PBE+D3(BJ) gives a 2D slab of tetradymite (Bi2Te2S) [R-3m, No. 166] (2 layers) an electron affinity of 4.54 eV. DFT-PBEsol predicts that the (11-20) facet of gallium aluminum antimonide (GaAlSb2) [P3m1, No. 156] (6.6 Å film) has an electron affinity of 4.56 eV. Experiment gives GeTe (R3m) an electron affinity of 4.2 eV (2e+20 carriers per cm³, from Al-Al2O3-GeTe junction, tunnelling). RPBE gives the (11-20) surface of alpha-GeTe [R3m] (6.2 Å film) an electron affinity of 3.97 eV. DFT-PBEsol gives the (11-20) surface of InAlPSb [R3m] (8.4 Å film) an electron affinity of 4.10 eV.